Relaxed structures from a DFT study of an extra S atom in amorphous TaN

They can include metastable forms, forms that only their symmetry keeps from distorting, and reference structures, such as a clean host or a free molecule. Many lattices were held, and may come from another functional. Learned potentials proposed many of the starting structures, and made any amorphous part.

A cell of the glass after its guest was taken out (56 N and 56 Ta atoms), relaxed in r2SCAN:
112
Lattice="11.1741 0.145 -0.0161 0.1468 11.2452 0.08 -0.0188 0.0754 10.7747" pbc="T T T"
N 7.531 1.533 0.115
N 2.34 1.914 0.132
N 9.974 4.009 0.076
Ta 3.828 3.546 0.31
Ta 10.418 6.231 0.404
Ta 10.367 9.283 0.374
Ta 1.857 8.014 0.471
Ta 7.645 8.004 0.545
Ta 6.8 4.969 0.58
N 2.94 9.91 0.66
Ta 3.719 0.51 0.887
Ta 5.246 9.461 1.022
Ta 7.999 10.887 1.107
N 10.745 1.953 1.36
N 9.609 7.765 1.534
Ta 6.343 2.189 1.571
N 3.833 5.248 1.605
Ta 1.679 5.078 1.696
N 3.868 7.902 1.691
N 5.537 0.187 1.851
N 7.869 3.772 1.877
N 9.997 10.565 1.919
N 6.714 6.449 2.062
Ta 1.667 2.073 2.247
Ta 9.976 3.775 2.174
N 7.372 9.24 2.282
N 10.893 5.625 2.475
N 2.406 0.268 2.575
N 7.968 1.058 2.665
Ta 2.912 9.447 2.77
Ta 4.132 3.642 2.944
Ta 9.895 1.014 3.05
Ta 0.491 7.361 2.985
Ta 3.832 6.506 3.277
Ta 9.617 9.103 3.257
Ta 7.054 4.836 3.448
N 0.363 2.748 3.627
Ta 6.935 7.732 3.611
Ta 4.304 0.626 3.666
N 5.772 2.45 3.66
N 2.502 4.881 3.785
N 2.271 7.663 4.031
N 5.128 5.031 4.16
N 8.81 4.229 4.338
N 5.055 7.855 4.403
Ta 7.257 1.262 4.535
Ta 9.399 6.245 4.526
N 11.175 9.622 4.573
N 3.421 10.229 4.711
N 8.587 8.43 4.898
Ta 2.376 3.008 5.025
N 6.136 11.101 5.01
N 9.358 1.419 5.052
Ta 10.369 3.314 5.197
N 7.222 6.309 5.211
N 0.094 6.682 5.328
N 4.018 1.645 5.526
Ta 5.238 3.401 5.546
Ta 2.134 6.022 5.564
Ta 1.92 9.033 5.624
N 1.242 1.318 5.696
Ta 5.006 6.215 5.928
Ta 5.091 9.444 5.907
Ta 11.064 11.367 5.898
N 7.103 2.626 6.126
Ta 10.274 8.466 6.144
N 0.874 3.992 6.171
N 3.574 4.503 6.219
Ta 7.72 4.732 6.407
Ta 2.907 0.191 6.53
Ta 7.458 8.07 6.597
Ta 5.757 0.809 6.994
Ta 10.843 5.625 7.009
N 0.495 9.501 7.147
Ta 8.698 1.907 7.223
N 9.543 3.888 7.226
N 3.255 9.438 7.177
N 6.742 9.972 7.223
N 5.436 7.764 7.376
N 9.546 11.156 7.354
Ta 0.961 2.306 7.53
N 1.567 6.346 7.642
N 5.005 2.684 7.872
Ta 3.312 7.49 7.884
Ta 4.02 4.446 8.27
N 1.796 0.457 8.39
N 7.231 1.052 8.402
N 4.544 11.221 8.396
Ta 0.423 7.948 8.646
Ta 6.293 6.3 8.707
Ta 8.954 7.433 8.691
Ta 8.27 10.256 8.701
Ta 11.145 11.169 8.723
N 2.056 3.601 8.754
Ta 5.627 9.244 8.943
Ta 3.416 1.688 9.033
N 10.784 1.997 9.034
Ta 8.906 4.479 9.131
N 10.666 6.088 9.082
Ta 6.562 2.769 9.447
Ta 2.991 10.098 9.403
Ta 1.644 5.576 9.619
N 5.321 4.78 9.935
N 0.854 9.553 9.946
N 8.078 6.171 10.216
N 9.531 11.11 10.194
N 5.756 7.692 10.333
Ta 0.787 3.165 10.421
N 6.883 10.015 10.414
Ta 9.433 1.932 10.529
N 4.914 1.957 10.57
Ta 4.122 6.575 10.793

A cell of the glass after its guest was taken out (56 N and 56 Ta atoms), relaxed in r2SCAN:
112
Lattice="11.1741 0.145 -0.0161 0.1468 11.2452 0.08 -0.0188 0.0754 10.7747" pbc="T T T"
N 2.354 1.896 0.109
N 10.022 3.951 0.124
N 7.517 1.489 0.152
Ta 3.827 3.554 0.314
Ta 10.408 9.243 0.339
Ta 10.376 6.172 0.386
Ta 1.754 7.833 0.435
Ta 7.725 7.975 0.498
Ta 6.809 4.908 0.604
Ta 3.745 0.479 0.784
Ta 8.044 10.836 1.143
Ta 5.34 9.408 1.262
N 9.653 7.7 1.522
N 10.623 1.767 1.587
Ta 6.327 2.155 1.606
N 3.841 5.293 1.594
Ta 1.682 5.085 1.698
N 3.689 8.067 1.654
N 5.481 0.154 1.917
N 7.877 3.696 1.869
N 0.727 9.006 1.999
N 6.746 6.394 2.087
Ta 1.654 2.1 2.229
N 2.366 0.221 2.339
Ta 9.978 3.707 2.254
N 7.388 9.18 2.272
N 10.825 5.537 2.46
N 7.965 0.921 2.733
Ta 2.599 9.461 2.814
Ta 4.151 3.712 2.932
Ta 0.426 7.195 3.118
Ta 9.569 9.128 3.095
Ta 9.85 0.738 3.2
Ta 3.802 6.603 3.253
Ta 7.02 4.726 3.483
Ta 4.218 0.601 3.647
N 0.492 2.873 3.635
Ta 6.925 7.68 3.585
N 5.846 2.574 3.675
N 2.502 4.946 3.752
N 2.22 7.684 4.076
N 5.101 5.1 4.153
N 8.797 4.126 4.344
N 5.064 7.892 4.433
N 10.804 10.163 4.495
Ta 7.228 1.301 4.59
Ta 9.306 6.179 4.571
N 3.349 10.299 4.658
N 8.549 8.453 4.772
Ta 2.334 3.073 4.994
N 6.089 11.139 5.022
N 9.3 1.406 5.127
Ta 10.419 3.263 5.173
N 11.219 6.817 5.202
N 7.209 6.303 5.251
N 3.962 1.706 5.454
Ta 5.218 3.447 5.555
Ta 2.117 6.07 5.567
Ta 1.851 9.108 5.62
N 1.137 1.446 5.716
Ta 5.014 6.241 5.942
Ta 5.071 9.489 5.909
Ta 10.857 0.213 5.957
Ta 10.256 8.541 5.993
N 7.07 2.66 6.209
N 0.861 4.058 6.176
N 3.56 4.56 6.212
Ta 2.853 0.274 6.449
Ta 7.702 4.732 6.456
Ta 7.455 8.108 6.579
Ta 10.78 5.662 6.946
Ta 5.755 0.874 7.01
N 3.221 9.491 7.052
N 0.43 9.564 7.145
Ta 8.658 1.929 7.295
N 9.572 3.872 7.254
N 6.699 9.986 7.308
N 5.407 7.823 7.415
N 9.526 11.22 7.507
Ta 0.861 2.405 7.568
N 1.495 6.432 7.595
N 4.974 2.714 7.873
Ta 3.287 7.527 7.859
N 1.719 0.542 8.307
Ta 4.04 4.513 8.265
N 4.431 11.318 8.274
N 7.195 1.045 8.449
Ta 0.35 8.012 8.591
Ta 8.92 7.431 8.679
N 2.043 3.669 8.758
Ta 6.271 6.362 8.753
Ta 8.236 10.231 8.777
Ta 11.118 11.214 8.859
Ta 3.332 1.77 8.978
Ta 5.539 9.27 9.034
N 10.632 6.071 9.054
Ta 2.805 10.025 9.068
N 10.773 2.01 9.169
Ta 8.915 4.463 9.162
Ta 6.551 2.75 9.486
Ta 1.608 5.627 9.536
N 5.337 4.786 9.952
N 1.002 9.611 10.026
N 8.1 6.144 10.255
Ta 0.815 3.206 10.433
N 5.739 7.705 10.428
N 9.56 11.078 10.363
N 4.9 1.944 10.547
N 6.893 9.992 10.477
N 4.127 10.064 10.559
Ta 9.425 1.932 10.665
Ta 4.077 6.575 10.765

A cell of the glass with one added S atom (56 N, 1 S and 56 Ta atoms), relaxed in r2SCAN:
113
Lattice="11.1741 0.145 -0.0161 0.1468 11.2452 0.08 -0.0188 0.0754 10.7747" pbc="T T T"
N 7.508 1.553 0.134
N 9.966 3.973 0.136
Ta 4.16 6.55 0.07
N 2.304 1.967 0.167
Ta 3.76 3.647 0.346
Ta 1.862 8.203 0.278
Ta 10.395 6.136 0.39
Ta 7.662 7.967 0.491
Ta 6.807 4.936 0.584
N 3.082 9.994 0.608
Ta 3.738 0.61 0.886
N 1.101 6.463 1.027
Ta 5.238 9.498 1.001
Ta 7.944 10.859 1.105
N 9.688 7.745 1.46
N 10.666 1.794 1.596
Ta 6.307 2.186 1.581
N 3.627 5.297 1.662
N 3.84 7.945 1.704
N 5.525 0.199 1.861
N 7.816 3.728 1.878
S 0.549 9.533 2.041
N 6.72 6.393 2.067
Ta 1.625 2.028 2.242
Ta 1.511 4.79 2.157
N 7.313 9.186 2.249
Ta 9.871 3.693 2.261
N 2.526 0.319 2.628
N 7.939 0.978 2.685
N 10.574 5.558 2.656
Ta 2.912 9.494 2.828
Ta 4.148 3.692 2.994
Ta 9.419 9.127 3.004
Ta 9.803 0.712 3.143
Ta 0.374 7.181 3.101
Ta 3.822 6.557 3.32
Ta 7.015 4.763 3.492
N 0.618 3.163 3.565
Ta 6.88 7.684 3.608
Ta 4.343 0.683 3.692
N 5.83 2.564 3.691
N 2.578 4.899 3.916
N 2.219 7.704 4.03
N 5.108 5.084 4.192
N 8.774 4.116 4.372
N 5.032 7.891 4.417
Ta 9.346 6.171 4.473
N 10.431 10.267 4.49
Ta 7.267 1.346 4.559
N 8.547 8.339 4.722
N 3.478 10.264 4.725
N 6.164 11.163 5.013
N 9.318 1.477 5.104
Ta 2.409 3.081 5.112
Ta 10.466 3.282 5.122
N 7.184 6.292 5.242
N 11.239 6.78 5.177
N 4.044 1.7 5.551
Ta 5.251 3.474 5.603
Ta 2.122 6.094 5.612
N 1.19 1.451 5.67
Ta 1.991 9.052 5.699
Ta 10.319 8.565 5.82
Ta 10.864 0.238 5.895
Ta 5.126 9.5 5.92
Ta 5.009 6.272 5.966
N 7.094 2.652 6.19
N 0.874 4.053 6.196
N 3.582 4.579 6.275
Ta 7.725 4.741 6.426
Ta 2.891 0.272 6.508
Ta 7.509 8.107 6.563
Ta 10.796 5.653 6.935
Ta 5.739 0.878 6.998
N 0.438 9.588 7.028
N 9.598 3.883 7.231
N 3.298 9.536 7.209
N 6.774 10.017 7.217
Ta 8.69 1.971 7.273
N 5.463 7.817 7.371
N 9.555 11.271 7.456
Ta 0.884 2.415 7.568
N 1.55 6.35 7.66
N 5.003 2.774 7.897
Ta 3.284 7.562 7.917
N 1.796 0.598 8.348
Ta 3.961 4.528 8.324
N 7.214 1.105 8.421
Ta 0.421 8.02 8.431
N 4.556 11.323 8.391
Ta 6.253 6.372 8.745
Ta 8.998 7.498 8.701
Ta 8.24 10.319 8.687
N 1.978 3.719 8.813
Ta 11.146 11.283 8.786
Ta 5.62 9.287 8.921
Ta 3.414 1.804 9.036
N 10.606 6.086 9.026
Ta 8.897 4.463 9.138
N 10.806 2.047 9.172
Ta 3.019 10.233 9.345
Ta 6.557 2.793 9.458
Ta 1.604 5.711 9.696
N 0.919 9.626 9.77
N 5.3 4.833 9.965
N 8.047 6.158 10.165
N 9.537 11.112 10.296
Ta 0.765 3.248 10.449
N 5.747 7.752 10.353
N 6.859 10.051 10.375
N 4.894 2.049 10.588
Ta 9.427 1.923 10.665
Ta 10.209 9.223 10.796

A cell of the glass after its guest was taken out (56 N and 56 Ta atoms), relaxed in r2SCAN:
112
Lattice="11.1741 0.145 -0.0161 0.1468 11.2452 0.08 -0.0188 0.0754 10.7747" pbc="T T T"
N 7.528 1.491 0.143
N 2.311 1.976 0.128
N 9.991 3.935 0.106
Ta 3.811 3.602 0.31
Ta 10.35 9.173 0.282
Ta 10.343 6.121 0.358
Ta 1.808 7.987 0.44
Ta 7.647 7.952 0.48
Ta 6.841 4.903 0.588
N 3.004 9.932 0.643
Ta 3.638 0.57 0.895
Ta 5.202 9.501 0.925
Ta 8.024 10.79 1.107
N 9.572 7.66 1.451
N 10.621 1.768 1.604
Ta 6.311 2.137 1.579
N 3.817 5.32 1.605
Ta 1.673 5.099 1.698
N 3.821 8.001 1.711
N 5.362 0.115 1.941
N 7.852 3.677 1.878
N 6.735 6.399 2.018
N 0.601 9.008 2.033
Ta 9.965 3.728 2.247
N 7.343 9.186 2.216
Ta 1.638 2.136 2.266
N 10.826 5.553 2.453
N 2.31 0.295 2.58
N 7.933 0.88 2.7
Ta 2.551 9.462 2.705
Ta 4.13 3.711 2.933
Ta 9.615 9.136 3.004
Ta 0.484 7.179 3.133
Ta 9.823 0.728 3.182
Ta 3.825 6.598 3.282
Ta 7.048 4.787 3.455
N 5.775 2.522 3.647
Ta 6.941 7.699 3.559
Ta 4.213 0.634 3.708
N 0.48 2.912 3.669
N 2.498 4.954 3.774
N 5.115 5.091 4.145
N 2.238 7.747 4.08
N 8.804 4.113 4.312
N 5.086 7.874 4.392
Ta 7.218 1.312 4.543
Ta 9.339 6.156 4.532
N 10.703 10.225 4.451
N 8.602 8.392 4.669
N 3.415 10.247 4.683
Ta 2.348 3.084 5.031
N 6.098 11.155 4.999
N 9.302 1.421 5.114
Ta 10.409 3.276 5.19
N 7.225 6.311 5.225
N 11.24 6.792 5.192
N 3.994 1.71 5.511
Ta 5.23 3.457 5.535
Ta 2.146 6.079 5.576
N 1.218 1.397 5.739
Ta 1.973 9.052 5.745
Ta 10.883 0.214 5.923
Ta 5.026 6.256 5.925
Ta 10.301 8.546 5.918
Ta 5.119 9.489 5.874
N 7.063 2.639 6.184
N 0.864 4.015 6.215
N 3.573 4.561 6.215
Ta 7.705 4.733 6.431
Ta 2.909 0.241 6.53
Ta 7.525 8.098 6.524
Ta 10.803 5.642 6.94
Ta 5.753 0.865 6.992
N 0.458 9.555 7.106
N 9.546 3.879 7.235
N 3.336 9.498 7.198
N 6.798 10.008 7.194
Ta 8.661 1.93 7.272
N 5.482 7.797 7.35
N 9.573 11.237 7.486
Ta 0.941 2.345 7.591
N 1.54 6.409 7.6
N 4.995 2.718 7.892
Ta 3.322 7.524 7.882
Ta 4.035 4.489 8.272
N 1.802 0.493 8.399
N 7.216 1.056 8.43
N 4.555 11.273 8.402
Ta 0.378 7.992 8.547
Ta 6.303 6.339 8.719
Ta 8.961 7.442 8.652
Ta 8.261 10.248 8.724
N 2.042 3.684 8.763
Ta 11.159 11.205 8.833
Ta 5.613 9.286 8.882
Ta 3.416 1.725 9.033
N 10.659 6.065 9.035
Ta 8.906 4.442 9.137
N 10.815 2 9.169
Ta 3.007 10.142 9.413
Ta 6.563 2.741 9.474
Ta 1.638 5.663 9.576
N 5.337 4.809 9.949
N 0.926 9.536 9.911
N 8.092 6.142 10.185
N 5.729 7.734 10.3
N 9.571 11.054 10.321
Ta 0.793 3.246 10.398
N 6.865 10.016 10.381
N 4.896 1.977 10.607
Ta 9.453 1.892 10.669
Ta 4.122 6.602 10.767

A cell of the glass after its guest was taken out (56 N and 56 Ta atoms), relaxed in r2SCAN:
112
Lattice="11.1741 0.145 -0.0161 0.1468 11.2452 0.08 -0.0188 0.0754 10.7747" pbc="T T T"
Ta 4.154 6.549 0.043
N 7.508 1.54 0.137
N 9.981 3.982 0.149
Ta 10.26 9.182 0.089
N 2.31 1.967 0.165
Ta 3.763 3.633 0.348
Ta 1.861 8.201 0.313
Ta 10.385 6.154 0.396
Ta 7.651 7.957 0.519
Ta 6.816 4.927 0.592
N 3 9.996 0.633
Ta 3.707 0.58 0.883
N 1.121 6.445 0.996
Ta 5.238 9.472 1.023
Ta 7.969 10.84 1.089
N 9.749 7.786 1.494
N 10.653 1.779 1.604
Ta 6.296 2.165 1.578
N 3.636 5.298 1.65
N 3.848 7.924 1.687
N 5.49 0.198 1.874
N 7.826 3.713 1.891
N 6.694 6.401 2.05
Ta 1.615 2.037 2.24
Ta 1.515 4.802 2.15
Ta 9.883 3.696 2.276
N 7.323 9.196 2.251
N 2.424 0.274 2.597
N 10.577 5.58 2.637
N 7.956 0.927 2.692
Ta 2.913 9.475 2.768
Ta 4.15 3.698 2.983
Ta 0.394 7.256 2.98
Ta 9.464 9.117 3.065
Ta 9.82 0.723 3.171
Ta 3.826 6.56 3.312
Ta 7.034 4.776 3.496
N 0.62 3.159 3.574
Ta 6.901 7.68 3.594
Ta 4.294 0.665 3.682
N 5.809 2.543 3.676
N 2.573 4.914 3.909
N 2.206 7.724 3.998
N 5.118 5.088 4.181
N 8.784 4.144 4.391
N 5.04 7.897 4.411
N 10.693 10.197 4.409
Ta 7.245 1.325 4.545
Ta 9.368 6.199 4.47
N 3.45 10.272 4.708
N 8.557 8.379 4.758
N 6.134 11.159 5.011
N 9.311 1.437 5.099
Ta 2.401 3.087 5.097
Ta 10.467 3.273 5.138
N 7.202 6.305 5.243
N 0.08 6.672 5.189
N 4.024 1.7 5.534
Ta 5.251 3.474 5.59
Ta 2.115 6.111 5.605
N 1.179 1.465 5.679
Ta 1.95 9.093 5.665
Ta 10.879 0.239 5.892
Ta 10.321 8.559 5.878
Ta 5.103 9.491 5.912
Ta 5.005 6.272 5.959
N 7.094 2.642 6.169
N 0.875 4.06 6.198
N 3.583 4.581 6.267
Ta 7.731 4.741 6.413
Ta 2.882 0.275 6.517
Ta 7.511 8.116 6.576
Ta 5.722 0.873 6.998
Ta 10.81 5.669 6.952
N 0.437 9.601 7.062
N 9.588 3.892 7.234
N 3.27 9.531 7.181
N 6.763 10.019 7.217
Ta 8.677 1.966 7.271
N 5.461 7.814 7.368
N 9.544 11.263 7.445
Ta 0.887 2.42 7.573
N 1.546 6.364 7.657
N 5 2.765 7.892
Ta 3.282 7.566 7.9
Ta 3.982 4.533 8.318
N 1.787 0.586 8.36
N 7.203 1.102 8.415
N 4.539 11.307 8.392
Ta 0.427 8.033 8.467
Ta 6.265 6.36 8.74
Ta 8.993 7.517 8.738
Ta 8.235 10.317 8.708
N 2.014 3.701 8.802
Ta 11.135 11.283 8.79
Ta 5.617 9.272 8.928
Ta 3.41 1.799 9.036
N 10.608 6.113 9.034
Ta 8.902 4.459 9.144
N 10.8 2.057 9.168
Ta 3.002 10.21 9.344
Ta 6.552 2.786 9.463
Ta 1.604 5.686 9.683
N 0.882 9.663 9.858
N 5.31 4.829 9.972
N 8.061 6.151 10.188
N 9.525 11.12 10.293
Ta 0.773 3.249 10.44
N 5.765 7.73 10.351
N 6.845 10.057 10.382
N 4.888 2.029 10.587
Ta 9.418 1.947 10.658

A cell of the glass with one added S atom (56 N, 1 S and 56 Ta atoms), relaxed in r2SCAN:
113
Lattice="10.9836 0.1176 -0.1858 0.1194 11.182 0.0872 -0.1883 0.0863 11.0105" pbc="T T T"
Ta 9.222 3.442 -0.046
N 1.525 9.716 0.22
Ta 4.518 11.038 0.209
Ta 7.076 5.625 0.26
N 8.39 10.072 0.464
N 10.127 1.544 0.619
N 2.243 5.829 0.576
Ta 1.185 0.583 0.659
Ta 4.256 5.09 0.764
N 9.509 6.251 0.812
N 5.651 1.354 0.889
Ta 1.266 4.056 1.128
Ta 5.349 7.852 1.24
Ta 8.576 8.067 1.331
Ta 3.5 2.101 1.379
N 8.069 4.097 1.447
N 10.52 8.814 1.534
Ta 6.265 3.136 1.614
Ta 0.542 6.852 1.559
N 5.668 9.797 1.563
Ta 9.908 10.79 1.677
N 2.98 11.193 1.883
N 1.464 2.248 2.148
N 7.028 6.91 2.123
Ta 7.165 11.057 2.168
Ta 1.531 9.339 2.27
N 4.368 3.799 2.409
N 4.299 6.556 2.381
Ta 9.428 5.139 2.645
Ta 10.441 2.214 2.67
N 0.548 5.082 2.751
N 8.86 0.867 2.896
Ta 5.887 5.465 3.198
Ta 4.492 10.515 3.156
N 8.116 9.528 3.306
N 1.332 7.666 3.472
N 5.836 0.73 3.582
Ta 2.033 0.873 3.703
N 6.567 3.566 3.724
Ta 3.496 7.633 3.914
Ta 4.667 2.484 4.026
N 9.244 3.391 3.95
N 2.572 9.751 4.045
Ta 7.631 1.877 4.159
Ta 8.339 7.69 4.265
N 5.085 9.02 4.467
N 0.131 1.142 4.635
Ta 0.964 5.963 4.561
N 9.58 6.045 4.602
Ta 9.679 10.764 4.619
N 2.691 2.545 4.661
N 6.722 6.384 4.91
N 2.97 5.751 4.962
Ta 6.581 10.501 5.126
Ta 7.922 4.615 5.174
N 9.795 8.749 5.26
Ta 0.952 8.821 5.349
N 0.439 4.272 5.529
Ta 10.263 2.725 5.755
Ta 4.912 5.28 5.869
Ta 3.529 9.961 5.856
Ta 5.788 7.875 5.997
Ta 2.312 3.886 6.071
Ta 0.789 0.126 6.442
Ta 3.278 1.445 6.373
N 0.905 6.975 6.422
N 5.121 11.252 6.542
N 6.327 3.945 6.684
Ta 10.262 5.546 6.7
Ta 5.945 1.966 6.811
Ta 3.027 7.07 6.808
Ta 8.439 0.595 6.906
N 1.269 2.237 7.002
N 8.274 5.501 7
Ta 9.531 9.064 7.318
S 7.097 9.405 7.269
N 3.517 4.898 7.431
N 4.306 8.646 7.357
N 0.538 9.547 7.545
N 2.751 11.04 7.646
N 9.644 2.051 7.682
N 5.754 6.386 7.765
Ta 8.144 3.583 7.942
N 9.739 7.153 8.081
N 4.473 2.229 8.322
N 0.676 5.296 8.544
Ta 7.648 6.751 8.52
Ta 0.777 7.628 8.486
Ta 4.641 10.468 8.512
Ta 0.214 3.204 8.615
Ta 5.305 4.547 8.682
N 9.077 10.535 8.802
N 2.797 7.058 8.922
Ta 4.819 7.581 9.318
Ta 1.703 10.306 9.271
Ta 2.593 4.982 9.356
Ta 2.812 1.974 9.52
Ta 9.812 1.041 9.631
N 0.831 1.247 9.607
N 8.149 5.022 9.658
Ta 7.316 9.534 9.725
Ta 6.089 1.977 9.837
N 8.011 2.181 9.811
Ta 10.095 5.936 9.794
N 6.015 11.09 9.849
N 3.623 9.402 9.961
Ta 10.3 9.437 10.346
N 0.3 7.442 10.525
N -0.093 3.97 10.591
N 6.676 7.763 10.617
N 5.693 3.984 10.676
Ta 2.37 7.995 10.829
N 2.869 3.571 10.883

A cell of the glass with one added S atom (56 N, 1 S and 56 Ta atoms), relaxed in r2SCAN:
113
Lattice="10.9836 0.1176 -0.1858 0.1194 11.182 0.0872 -0.1883 0.0863 11.0105" pbc="T T T"
Ta 9.193 3.353 -0.044
Ta 7.086 5.621 0.215
N 1.503 9.707 0.182
Ta 4.429 11.02 0.186
N 8.485 10.032 0.288
N 10.134 1.483 0.549
N 2.244 5.822 0.545
Ta 1.165 0.552 0.639
N 5.425 1.421 0.836
Ta 4.249 5.108 0.758
N 9.584 6.193 0.772
Ta 1.256 4.032 1.089
Ta 8.623 7.979 1.179
Ta 5.346 7.886 1.277
Ta 3.435 2.132 1.366
N 8.085 4.162 1.44
Ta 0.562 6.824 1.526
N 10.548 8.777 1.461
N 5.701 9.891 1.461
Ta 6.331 3.146 1.554
Ta 9.895 10.743 1.632
Ta 6.973 0.258 1.677
N 3.005 11.195 1.87
N 7.025 6.948 2.094
N 1.448 2.237 2.155
Ta 1.559 9.31 2.23
N 4.431 3.732 2.374
N 4.297 6.521 2.378
Ta 10.45 2.166 2.615
Ta 9.478 5.114 2.641
N 0.586 5.073 2.731
N 8.834 0.866 2.82
Ta 4.526 10.371 3.085
Ta 5.931 5.476 3.198
S 8.051 9.552 3.183
N 5.878 0.745 3.375
N 1.403 7.638 3.431
Ta 2.049 0.846 3.696
N 6.58 3.578 3.703
N 9.276 3.385 3.918
Ta 3.578 7.684 3.875
Ta 4.69 2.475 4.03
N 2.614 9.749 4.011
Ta 7.675 1.903 4.08
Ta 8.342 7.303 4.108
N 0.159 1.137 4.591
N 2.726 2.525 4.643
Ta 1.099 5.924 4.553
Ta 9.708 10.8 4.586
N 9.682 5.947 4.656
N 5.178 9.074 4.674
N 3.066 5.771 4.967
N 6.684 6.483 4.965
N 9.757 8.71 5.146
Ta 7.952 4.582 5.179
Ta 0.917 8.791 5.302
Ta 6.261 10.904 5.267
N 0.542 4.245 5.54
Ta 10.297 2.712 5.717
Ta 4.98 5.447 5.841
Ta 3.5 9.928 5.869
Ta 2.42 3.87 6.095
Ta 3.246 1.385 6.342
Ta 0.73 0.097 6.422
N 0.919 6.952 6.366
Ta 6.095 8.115 6.366
N 7.413 9.784 6.486
N 4.939 0.126 6.673
N 6.33 4.018 6.654
Ta 10.313 5.522 6.679
Ta 8.376 0.584 6.771
Ta 3.044 7.103 6.8
Ta 5.867 2.116 6.871
N 1.308 2.202 6.987
N 8.332 5.439 6.995
Ta 9.169 8.958 7.128
N 3.591 4.932 7.437
N 4.319 8.666 7.378
N 0.408 9.482 7.484
N 9.678 1.983 7.611
N 2.654 10.975 7.603
N 5.802 6.462 7.712
Ta 8.186 3.531 7.922
N 9.776 7.154 8.042
N 4.467 2.279 8.403
Ta 0.763 7.672 8.406
N 0.697 5.255 8.54
Ta 7.713 6.695 8.493
Ta 0.236 3.158 8.583
Ta 4.545 10.503 8.568
N 8.958 10.461 8.649
Ta 5.373 4.617 8.671
N 2.788 7.071 8.893
Ta 1.619 10.309 9.232
Ta 2.621 4.987 9.315
Ta 4.852 7.611 9.289
Ta 9.792 0.962 9.543
Ta 2.77 1.969 9.522
N 0.812 1.219 9.593
Ta 7.319 9.55 9.635
N 8.055 2.136 9.7
N 8.215 4.94 9.675
Ta 10.13 5.889 9.778
N 6.028 11.124 9.775
Ta 6.144 2.018 9.887
N 3.612 9.375 9.97
Ta 10.284 9.4 10.284
N 0.307 7.43 10.463
N -0.131 3.905 10.572
N 6.71 7.766 10.559
N 5.687 4.029 10.676
Ta 2.351 7.987 10.783
N 2.871 3.581 10.853

A cell of the glass after its guest was taken out (56 N and 56 Ta atoms), relaxed in r2SCAN:
112
Lattice="10.9836 0.1176 -0.1858 0.1194 11.182 0.0872 -0.1883 0.0863 11.0105" pbc="T T T"
Ta 9.189 3.34 -0.041
Ta 7.105 5.631 0.205
N 1.504 9.698 0.156
Ta 4.447 10.981 0.223
N 2.255 5.797 0.53
N 8.441 10.013 0.464
Ta 1.156 0.534 0.626
N 10.102 1.445 0.555
N 5.451 1.401 0.839
Ta 4.256 5.089 0.771
N 9.551 6.21 0.756
Ta 1.241 4.013 1.078
Ta 5.336 7.896 1.282
Ta 8.679 7.993 1.303
Ta 3.436 2.108 1.361
N 8.089 4.158 1.438
Ta 0.586 6.806 1.497
N 10.608 8.762 1.49
N 5.765 9.875 1.54
Ta 6.337 3.144 1.559
Ta 7.006 0.258 1.718
Ta 9.97 10.696 1.696
N 2.991 11.174 1.869
N 1.425 2.218 2.141
N 7.035 7.059 2.15
Ta 1.645 9.286 2.204
N 4.409 3.723 2.366
N 4.315 6.528 2.363
Ta 10.427 2.112 2.609
Ta 9.489 5.117 2.616
N 0.593 5.068 2.722
N 8.767 0.751 2.851
Ta 4.54 10.393 3.115
Ta 5.977 5.519 3.201
N 5.88 0.755 3.382
N 1.449 7.624 3.397
Ta 2.039 0.844 3.685
N 6.578 3.595 3.701
N 9.264 3.381 3.895
Ta 3.621 7.672 3.904
Ta 4.679 2.488 4.022
N 2.632 9.731 4.027
Ta 7.67 1.908 4.087
Ta 8.4 7.448 4.114
Ta 1.114 5.932 4.532
N 0.122 1.129 4.568
N 2.714 2.527 4.628
N 9.658 5.991 4.609
Ta 9.634 10.724 4.585
N 5.216 9.077 4.652
N 3.075 5.77 4.966
N 6.729 6.537 4.962
Ta 7.95 4.634 5.146
N 9.677 8.748 5.125
Ta 0.947 8.8 5.257
Ta 6.219 10.934 5.289
N 0.538 4.26 5.514
Ta 10.29 2.73 5.689
Ta 4.995 5.467 5.832
Ta 3.502 9.92 5.885
Ta 2.422 3.875 6.093
Ta 3.218 1.385 6.329
N 0.904 6.974 6.339
Ta 0.682 0.092 6.374
Ta 6.11 8.126 6.369
N 7.433 9.816 6.429
N 6.344 4.031 6.643
N 4.912 0.149 6.706
Ta 10.31 5.532 6.658
Ta 8.349 0.61 6.762
Ta 3.032 7.104 6.796
Ta 5.848 2.142 6.882
N 1.285 2.203 6.948
N 8.332 5.458 6.984
Ta 9.115 8.97 7.224
N 3.608 4.935 7.425
N 4.325 8.665 7.383
N 0.354 9.498 7.46
N 9.676 1.981 7.591
N 2.627 10.984 7.599
N 5.811 6.476 7.705
Ta 8.182 3.539 7.9
N 9.78 7.139 8.049
N 4.473 2.3 8.44
Ta 0.744 7.693 8.384
N 0.706 5.23 8.5
Ta 7.712 6.693 8.498
Ta 0.249 3.146 8.552
Ta 4.537 10.514 8.589
Ta 5.383 4.637 8.68
N 8.931 10.469 8.711
N 2.765 7.058 8.881
Ta 1.59 10.308 9.205
Ta 2.63 4.973 9.305
Ta 4.844 7.605 9.287
Ta 9.784 0.958 9.54
Ta 2.776 1.942 9.536
N 0.804 1.211 9.581
N 8.053 2.146 9.679
N 8.237 4.923 9.664
Ta 7.313 9.537 9.725
Ta 10.149 5.853 9.767
N 6.032 11.114 9.798
Ta 6.144 2.013 9.886
N 3.614 9.367 9.963
Ta 10.273 9.392 10.298
N 0.302 7.421 10.445
N -0.131 3.865 10.543
N 6.703 7.743 10.544
N 5.702 4.033 10.682
N 2.871 3.565 10.849
Ta 2.349 7.98 10.76
